Computed values

Q: What does r2SCAN+rVV10 give for the reaction [C4H12NSi]* + Ru(acac)2(CO)2 → [C4H12NSi]Ru(acac)2(CO)* + CO (Ru(acac)2(CO)2 = bis(acetylacetonato)dicarbonylruthenium) at a full inhibitor layer of bis(dimethylamino)dimethylsilane (bound by SiMe2(NMe2)2 + H* → SiC4H12N* + C2H7N; 2.1 per nm²) on amorphous SiO₂ with 4.1 OH per 100 Å² of surface (1.45 nm² cell) (remark: not checked against measurements; one patch of a glass that a learned potential made; the slab has a lower form)?
A: The E_TS − E(separated reactants) is 1.47 eV, the reaction barrier from the adsorbed state is 2.27 eV, the energy change of reaction from isolated reactants to adsorbed products is 0.21 eV and the net reaction energy with reactants and products at infinite separation is 0.41 eV.